DFT results

Task: estimate the r²SCAN result for the AgBa$_{2}$O$_{4}$(001) surface (No. 139) (12.9 Å thin film).
Answer: surface energy σ 0.51 J/m2

Task: estimate the PET-OMAD-S (machine-learned potential) result for the (0001) surface of D019 WIr3 (P63/mmc) (8.8 Å film).
Answer: surface energy σ 2.75 J/m2

Q: What does MS-B86bl give for the (100) surface of CaMnRhP2 (I-4m2) (7.9 Å film) (remark: doubtful: it includes the strain energy of another functional's geometry)?
A: The surface energy σ is 1.32 J/m2.

Task: estimate the r²SCAN result for the Li$_{2}$O(001) surface (No. 136) (18.4 Å thin film).
Answer: surface energy σ 1.30 J/m2

Task: estimate the r²SCAN result for the CuPdMg$_{3}$(100) surface (No. 63) (8.9 Å thin film).
Answer: surface energy σ 1.06 J/m2

Task: estimate the PET-OMat-S (machine-learned potential) result for the In$_{2}$Ir(101) surface (No. 140) (8.5 Å thin film).
Answer: surface energy σ 0.68 J/m2

Q: What does MS1 give for the TiHf$_{4}$N$_{5}$(100) surface (No. 87) (3.5 Å thin film) (remark: doubtful: it includes the strain energy of another functional's geometry)?
A: The surface energy σ is 1.90 J/m2.

Task: estimate the PET-OMAD-S (machine-learned potential) result for the AlCaSiN$_{3}$(100) surface (No. 4) (14.7 Å thin film).
Answer: surface energy σ 1.51 J/m2

Task: estimate the r²SCAN result for the AlTaY(100) surface (No. 129) (4.1 Å thin film).
Answer: surface energy σ 1.64 J/m2

Task: estimate the SevenNet-l3i5 (machine-learned potential) result for the Ni$_{6}$RhW(100) surface (No. 139) (9.1 Å thin film).
Answer: surface energy σ 2.15 J/m2

Q: What does HSEsol give for the NbSi$_{2}$C$_{3}$(100) surface (No. 44) (9.4 Å thin film) (remark: doubtful: it includes the strain energy of another functional's geometry)?
A: The surface energy σ is 2.09 J/m2.

Task: estimate the GGA-PBEsol result for the PbCsAs(010) surface (No. 160) (15.3 Å thin film).
Answer: surface energy σ 0.35 J/m2